Simulation summary

We ran r²SCAN on Ag3Cu3Sn2 (Pm) and found that its energy of formation is 0.1 eV per atom.
When the monoclinic Ag1 Al1(100) surface (P2/m) (13.5 Å film) is calculated with PBE+D3, the work function is 4.2 eV.
We ran revPBE on the (11-20) surface of MoP (P-6m2) (8.0 Å film) (remark: doubtful: it includes the strain energy of another functional's geometry) and found that its surface energy is 2.3 J/m².
When the (110) surface of rock-salt NaCl (Fm-3m) (4.0 Å film) is calculated with MS2, the ionization potential is 6.8 eV. Experiment gives NaCl (Fm-3m) an ionisation energy of 9 eV.
When substitutional gallium on the silicon site (site 2 of 2) in 4H-silicon carbide (1 in 16) is calculated with PBEsol, the theoretical widest gap near the Fermi level is 1.835 eV and the theoretical gap between filled and empty levels is 0.000 eV. As measured, undoped SiC (4H, P63mc) has a band gap of 3.26 eV (300 K).
We ran LDA on a 2D form of orthorhombic chromium oxybromide (CrOBr) (Pmmn) (2 layers) and found that its net moment is 1.0 μB per atom.
When substitutional tin on the antimony site in a sheet of In1 Sb1 Se2 Te1 (25% Sn) is calculated with PBE (remark: doubtful), the net spin moment of the cell is 0.000 μB and the largest spin moment on one atom is 0.000 μB.
We ran LDA on the monoclinic Ag1 Cu6(001) surface (C2/m) (5.7 Å film) and found that its work function is 4.6 eV.